Formula; Space group; Case; experimental value; Functional; Remark; Calculated band gap E_g [eV]
thallium(III) arsenate (TlAsO4); I-4; -; -; HSE06@PBE; -; 3.02
ordered Ta0.75Nb0.25Ni2; P3m1; +4.5% shear, axes [0001] and [1-100]; -; LAK; -; 0.00
breithauptite (nickel antimonide); -; P63/mmc before relaxation; -; PBE; -; 0.00
ordered Sn0.5Ge0.5O2; P21/c; -0.5% (001) biaxial strain; -; HSE06@PBE; -; 2.91
Bi2AlFeO6; R3; uniaxially strained by +1.5% along [0001]; -; HSEsol; not the ground state; 3.19
MoGeSi; I4mm; +2% biaxial strain in the (001) plane; -; r2SCAN; -; 0.00
Ta6O13; C2/m; -; -; PBEsol; -; 0.00
WMoCo3Ru3; P-6m2; under 10 GPa; -; PBEsol; -; 0.00
CdHgSeTe; Pmm2; -3% equibiaxial strain in (001), other strain components zero; -; PBEsol; -; 0.00
Zr5TiN6; C2/m; uniaxially strained by +4.5% along [001]; -; r2SCAN+rVV10; -; 0.00
TaSi3CGe3; Cm; -; -; PBEsol; -; 0.00
ordered In0.75Al0.25N; Cm; +1.5% equibiaxial strain in (001), other strain components zero; -; HSE06@PBE; -; 1.23
anatase-type tin dioxide; I41/amd; -; SnO2 (rutile, P42/mnm): band gap 3.7 eV (0 K); PBE; -; 1.27
Zr2Fe3Ge; P63/mmc; -3.6% (0001) biaxial strain; -; LDA; -; 0.00
lead-tin yellow type I (Pb2SnO4); P42/mbc; +2.4% (100) biaxial strain; -; PBE; -; 2.04
α-berlinite aluminum phosphate; -; uniaxially strained by -1.5% along [11-20]; unstrained AlPO4 (phase not stated): optical gap 8.1 eV; HSE06@PBE; -; 7.64